Computed values

compound	symmetry	case	method	remark	result	experiment
low-density a-InGaZnO<sub>4</sub> model with ρ = 5.24 g·cm⁻³	-	O atom (bonded to 1 In, 1 Ga and 1 Zn; 3.65 Å from the defect) at an O vacancy (charge +2; the missing O was bonded to 2 Ga and 1 Zn; nearest metals Zn at 2.8 Å, Ga at 3.0 Å, Ga at 3.1 Å, Ga at 3.1 Å and Zn at 3.1 Å)	LAK on r2SCAN geometries	such values missed their lab check; a learned potential made the glass; includes a lasting rearrangement of the glass	NQCC C_Q for ¹⁷O 5.91 MHz	-
TaSi<sub>2</sub> (tantalum disilicide)	P6<sub>4</sub>22, hexagonal	(10-10) face, outer planes as cut: Ta2/Si/Si2/Ta at depths of 0.0/0.8/1.4/2.1 Å	r2SCAN+rVV10//rev-vdW-DF2	not checked against measurements	E<sub>vac</sub> − E<sub>F</sub> 4.1 eV	TaSi2 (P6222): work function 4.71 eV (298 K)